Task: estimate the r²SCAN result for the perfect 0° (screw) dislocation in GaAs (space group F-43m) (Burgers vector 1/2⟨110⟩, line along ⟨110⟩, core structure: shuffle set, in the middle of a six-membered ring, dipole array with cores 20 Å apart) (remark: the same calculation in HSE06 missed its lab check).
Answer: energy of the highest occupied state above the bulk valence band maximum, for a bulk band gap of 0.96 eV 0.16 eV and lowest unoccupied state above the bulk valence band maximum, for a bulk band gap of 0.96 eV 0.69 eV